First-principles data

At the HSE06 hybrid DFT level, a missing Si atom near the Al2O3/4H-SiC(0001) interface (5.9 Å into the 4H-SiC from interface 1, the Si face, (0001), of 4H-SiC against Al2O3, at a site bonded to 4 C) (remark: one site in one model; this method missed its lab check) shows a vertical level above valence band of 4H-SiC (charge -2 to -3) of 3.03 eV, a relaxation energy after the vertical transition (charge -2 to -3) of 0.34 eV, a vertical level above valence band of 4H-SiC (charge -3 to -2) of 2.35 eV, a relaxation energy after the vertical transition (charge -3 to -2) of 0.34 eV and a mass-weighted displacement ΔQ between the charge states (-2/-3) of 0.9 amu^½ Å.